Simulation summary

| Crystal | Symmetry | System | Theory | Cell volume per atom [Å³/atom] |
|---|---|---|---|---|
| SrRuZn | No. 187 | - | mBEEF | 23 |
| Ca6ZrS8 | No. 225 | - | AM05 | 24 |
| TiPdSi | No. 187 | - | vdW-DF3-opt1 | 15 |
| NbPdGe | No. 194 | - | DFT-r2SCAN | 16 |
| BaSrZn2SiSn | P3m1 | - | DFT-r2SCAN | 28 |
| Hg2SSe | No. 122 | - | Stillinger-Weber (force field) | 27 |
| Cd3HgTe4 | R3m | +1.5% uniaxial strain along [1-100] | DFT-PBEsol | 34 |
| Sc3InGaN5 | No. 44 | - | r2SCAN+SOC | 11 |
| La3Zn2 | No. 139 | - | WC | 27 |
| Ti3In | No. 223 | - | MACE-MPA-0 (machine-learned potential) | 18 |
| MgRh5 | R32 | - | SCAN+rVV10 | 14 |
| AuCuIn4 | No. 97 | - | PET-OMat-S (machine-learned potential) | 22 |
| ZrHfN2 | No. 51 | - | r2SCAN+D3(BJ) | 12 |
| In2Ga6Se7S | No. 156 | +0.5% biaxial strain in the (0001) plane | rVV10 | 27 |
| SrLa2Se2F4 | No. 139 | - | DFT-HSE06 | 19 |
| NaLa2TaO6 | No. 14 | - | r2SCAN+SOC | 14 |